AgCu2Fr3Sb2 in C2/m, #12 / DFT-r2SCAN / θ_D^el: 93.74 K